{"compound": "WTa4C5", "system": "slab model of the (100) surface, ≈14-Å-thick layer, film plane {211} in the underlying cubic frame, outermost Ta exchanged for V", "method": "PBEsol+DMFT", "computed electronic band gap [eV]": 0.0}